Computed values

Within r2SCAN, the amorphous ZrO2–BiNb interface (remark: a learned potential made the glass; this method failed a lab check: effective work function on HfO₂) is found to have a gate electrode EWF of 4.36 eV.
Within r2SCAN+rVV10 with HSE06 band edges, Imma Zn2SnO4(001) [spinel (100)] on I-42m Cu2CdSiTe4(001) is found to have a hole barrier from Zn2SnO4 into Cu2CdSiTe4 of -1.96 eV and an electron barrier from Cu2CdSiTe4 into Zn2SnO4 of -0.281 eV.
Within r2SCAN+rVV10 with HSE06 band edges, a film of fcc Ag(110) on cubic Rb2PtCl6(110) (remark: this method failed a lab check: a barrier's change between two metals on one substrate) is found to have a φ_Bn of 0.374 eV and a φ_Bp of 2.64 eV.
Within r2SCAN+rVV10, Pm-3m Ti3InN(100) on I4/mmm Bi2O2Te(103) (remark: this method failed a lab check: work of separation) is found to have a work per unit area to separate the interface into two free surfaces of 2.69 J m-2.